Calculated properties

formula	system	theory	remark	result
clean monoclinic ZrO₂(1̄11)	ordered monolayer of the amine C10H6F17N (R-NH2 → RNH2*, R = 1H,1H,2H,2H-perfluorodecyl)	optB88-vdW on rev-vdW-DF2 geometries	this kind of calculation missed its lab check	packing density with the lowest energy per molecule (out of 2.25 and 3.38) 2.25 molecules/nm²
clean Re(0001)	ordered monolayer of the carboxylic acid C9H18O2 (R-COOH → RCOO* + ½ H2, R = octyl)	optB88-vdW on rev-vdW-DF2 geometries	this kind of calculation missed its lab check	packing density with the lowest energy per molecule (out of 3.81, 4.36 and 5.08) 4.36 molecules/nm²